Computed values

Task: estimate the r²SCAN result for Sr2YbPaO6 (R-3m).
Answer: effective DOS Nv (T = 300 K) 3.6e+20 cm⁻³, energy offset ΔE to the next same-spin valence band 0.03 eV and absolute energy difference between the majority- and minority-spin VBMs 0.44 eV

Q: What does r²SCAN give for Na4AgTeO6 (C2/c)?
A: The effective DOS Nv (T = 300 K) is 6.1e+20 cm⁻³, the energy offset ΔE to the next same-spin valence band is 0.01 eV and the absolute energy difference between the majority- and minority-spin VBMs is 0.72 eV.

Task: estimate the r2SCAN+rVV10 result for C22H28CoN2O10 (P-1).
Answer: effective DOS Nv (T = 300 K) 6e+20 cm⁻³, energy offset ΔE to the next same-spin valence band 0.12 eV and absolute energy difference between the majority- and minority-spin VBMs 0.49 eV

Task: estimate the r2SCAN+U+rVV10 result for NaLi2VBr6 (R3).
Answer: effective DOS Nv (T = 300 K) 3.9e+20 cm⁻³, energy offset ΔE to the next same-spin valence band 0.10 eV and absolute energy difference between the majority- and minority-spin VBMs 0.36 eV

Task: estimate the r2SCAN+U result for Cs2LiMo3F12 (R-3m).
Answer: effective DOS Nv (T = 300 K) 3.9e+20 cm⁻³, energy offset ΔE to the next same-spin valence band 0.00 eV and absolute energy difference between the majority- and minority-spin VBMs 2.68 eV

Task: estimate the r²SCAN result for EuCuScSeS2 (Cmcm).
Answer: effective DOS Nv (T = 300 K) 1.2e+21 cm⁻³, energy offset ΔE to the next same-spin valence band 0.00 eV and absolute energy difference between the majority- and minority-spin VBMs 0.94 eV

Q: What does r2SCAN+U give for TiVO4 (Pm)?
A: The effective DOS Nv (T = 300 K) is 2.6e+20 cm⁻³, the energy offset ΔE to the next same-spin valence band is 0.00 eV and the absolute energy difference between the majority- and minority-spin VBMs is 1.54 eV.

Q: What does r²SCAN give for Na2PuF6 (Immm)?
A: The effective DOS Nv (T = 300 K) is 6.7e+20 cm⁻³, the energy offset ΔE to the next same-spin valence band is 0.41 eV and the absolute energy difference between the majority- and minority-spin VBMs is 2.13 eV.

Q: What does r²SCAN give for Ba2PuO5(OH) (P1)?
A: The effective DOS Nv (T = 300 K) is 2.7e+20 cm⁻³, the energy offset ΔE to the next same-spin valence band is 0.15 eV and the absolute energy difference between the majority- and minority-spin VBMs is 0.13 eV.

Task: estimate the r2SCAN+rVV10 result for Y6IrBr10 (P-1).
Answer: effective DOS Nv (T = 300 K) 5.6e+19 cm⁻³, energy offset ΔE to the next same-spin valence band 0.18 eV and absolute energy difference between the majority- and minority-spin VBMs 0.07 eV

Q: What does r2SCAN+U+rVV10 give for Rb3CrBr6 (R-3c)?
A: The effective DOS Nv (T = 300 K) is 4.1e+20 cm⁻³, the energy offset ΔE to the next same-spin valence band is 0.00 eV and the absolute energy difference between the majority- and minority-spin VBMs is 0.00 eV.

Q: What does r²SCAN give for Rb2CoRh2S4 (Fmmm)?
A: The effective DOS Nv (T = 300 K) is 4.3e+19 cm⁻³, the energy offset ΔE to the next same-spin valence band is 0.14 eV and the absolute energy difference between the majority- and minority-spin VBMs is 0.27 eV.

Q: What does r2SCAN+rVV10 give for Pb2Cu10O4(SeO3)4Cl7 (Cm)?
A: The effective DOS Nv (T = 300 K) is 1.9e+20 cm⁻³, the energy offset ΔE to the next same-spin valence band is 0.01 eV and the absolute energy difference between the majority- and minority-spin VBMs is 0.10 eV.

Q: What does r2SCAN+U give for BiCo4O8 (C2/m)?
A: The effective DOS Nv (T = 300 K) is 2.2e+19 cm⁻³, the energy offset ΔE to the next same-spin valence band is 0.29 eV and the absolute energy difference between the majority- and minority-spin VBMs is 0.01 eV.

Q: What does r2SCAN+U give for Sr4Sn3VO12 (Fmmm)?
A: The effective DOS Nv (T = 300 K) is 1.5e+20 cm⁻³, the energy offset ΔE to the next same-spin valence band is 1.30 eV and the absolute energy difference between the majority- and minority-spin VBMs is 1.29 eV.

Q: What does r2SCAN+U give for Co7(TeO3)4Br6 (C2/c)?
A: The effective DOS Nv (T = 300 K) is 4.2e+20 cm⁻³, the energy offset ΔE to the next same-spin valence band is 0.00 eV and the absolute energy difference between the majority- and minority-spin VBMs is 0.02 eV.

Q: What does r2SCAN+U give for La2NiGaO6 (P21/c)?
A: The effective DOS Nv (T = 300 K) is 1.8e+19 cm⁻³, the energy offset ΔE to the next same-spin valence band is 0.79 eV and the absolute energy difference between the majority- and minority-spin VBMs is 0.82 eV.

Q: What does r²SCAN give for Al3Np(BO3)4 (C2)?
A: The effective DOS Nv (T = 300 K) is 1.8e+21 cm⁻³ and the energy offset ΔE to the next same-spin valence band is 0.04 eV.

Q: What does r2SCAN+rVV10 give for Ba2CdPuS5 (Cmc21)?
A: The effective DOS Nv (T = 300 K) is 8.6e+19 cm⁻³, the energy offset ΔE to the next same-spin valence band is 0.00 eV and the absolute energy difference between the majority- and minority-spin VBMs is 0.25 eV.

Q: What does r2SCAN+rVV10 give for Pa2I8Cl (C2/m)?
A: The effective DOS Nv (T = 300 K) is 7.1e+20 cm⁻³, the energy offset ΔE to the next same-spin valence band is 0.90 eV and the absolute energy difference between the majority- and minority-spin VBMs is 0.99 eV.

Task: estimate the r2SCAN+rVV10 result for Rb2PuS3 (C2/m).
Answer: effective DOS Nv (T = 300 K) 3.6e+20 cm⁻³, energy offset ΔE to the next same-spin valence band 0.00 eV and absolute energy difference between the majority- and minority-spin VBMs 0.51 eV

Q: What does r2SCAN+U give for Bi25FeO40 (P23)?
A: The effective DOS Nv (T = 300 K) is 3.3e+20 cm⁻³, the energy offset ΔE to the next same-spin valence band is 0.00 eV and the absolute energy difference between the majority- and minority-spin VBMs is 0.07 eV.

Q: What does r2SCAN+rVV10 give for Eu2(C4O4)2(C2O4)·4H2O (P21/c)?
A: The effective DOS Nv (T = 300 K) is 7.2e+20 cm⁻³, the energy offset ΔE to the next same-spin valence band is 0.00 eV and the absolute energy difference between the majority- and minority-spin VBMs is 0.08 eV.

Task: estimate the r2SCAN+U result for CrZrO4 (P1).
Answer: effective DOS Nv (T = 300 K) 3.1e+20 cm⁻³, energy offset ΔE to the next same-spin valence band 0.02 eV and absolute energy difference between the majority- and minority-spin VBMs 0.92 eV